{"compound": "L21 InMnCu₂", "method": "GGA-PBE", "density [g/cm³]": 8.26, "energy above competing phases [meV/atom]": 95, "cohesive energy [eV/atom]": 3.23, "states at Fermi level [per eV per atom]": 0.36, "experimental value": "density = 8.24 g/cm³ (Heusler)"}
{"compound": "TlSbO₃", "space_group": "P3̄1c", "method": "r²SCAN", "density [g/cm³]": 6.79, "cohesive energy [eV/atom]": 4.03}
{"compound": "ZnAgF₅", "space_group": "P1̄", "method": "r²SCAN", "density [g/cm³]": 4.65, "energy above competing phases [meV/atom]": 9, "cohesive energy [eV/atom]": 3.02}
{"compound": "Al₃Bi₄I₁₃", "space_group": "Cm", "method": "r²SCAN+D4", "density [g/cm³]": 4.88, "energy above competing phases [meV/atom]": 36}
{"compound": "FeWN2", "space_group": "P63/mmc", "method": "r²SCAN", "density [g/cm³]": 11.32, "energy above competing phases [meV/atom]": -13, "cohesive energy [eV/atom]": 5.96, "states at Fermi level [per eV per atom]": 0.33}
{"compound": "BiY₃Se₆", "space_group": "P2₁/m", "method": "r²SCAN+D4", "density [g/cm³]": 6.24, "energy above competing phases [meV/atom]": 31}
{"compound": "Au₂NaAsP₂", "space_group": "C2/c", "method": "r²SCAN+rVV10", "density [g/cm³]": 7.58, "cohesive energy [eV/atom]": 3.41}
{"compound": "Bh CoPt", "space_group": "P-6m2", "method": "r²SCAN", "density [g/cm³]": 15.78, "energy above competing phases [meV/atom]": 91, "cohesive energy [eV/atom]": 5.25, "states at Fermi level [per eV per atom]": 0.85, "experimental value": "CoPt (P4/mmm): density = 15.5 g/cm³"}
{"compound": "LaOs5B4", "space_group": "P2/m", "method": "GGA-PBE", "density [g/cm³]": 14.76, "energy above competing phases [meV/atom]": 165, "cohesive energy [eV/atom]": 7.31, "states at Fermi level [per eV per atom]": 0.43}
{"compound": "InScTl₂Se₄", "space_group": "I4̄2m", "method": "r²SCAN+rVV10", "density [g/cm³]": 6.63, "energy above competing phases [meV/atom]": 89, "cohesive energy [eV/atom]": 3.77}
{"compound": "ZnRbSb", "space_group": "P4/nmm", "method": "r²SCAN", "density [g/cm³]": 4.85, "energy above competing phases [meV/atom]": 64, "cohesive energy [eV/atom]": 2.04, "states at Fermi level [per eV per atom]": 0.147}
{"compound": "ordered Cs₀.₅Na₀.₅AuS", "space_group": "Cmme", "method": "r²SCAN+rVV10", "density [g/cm³]": 6.31, "energy above competing phases [meV/atom]": 79, "cohesive energy [eV/atom]": 3.35}